How well do first-principles methods describe orthorhombic perovskite MgGeO3?

### Bulk modulus
| source | value | notes |
|---|---|---|
| r²SCAN | 216 GPa | calculated |
| SevenNet-0 (machine-learned potential) | 185.7 GPa | calculated |
| SG4 | 200.9 GPa | calculated |
| rigid-ion Morse (force field) | 219.3 GPa | calculated |
| PBEsol | 199.9 GPa | calculated |
| MACE-MPA-0 (machine-learned potential) | 189 GPa | calculated |
| MACE-MPA-0+D3(BJ) (machine-learned potential) | 197.5 GPa | calculated |
| SevenNet-l3i5 (machine-learned potential) | 186.1 GPa | calculated |
| expt. | 229 GPa | perovskite |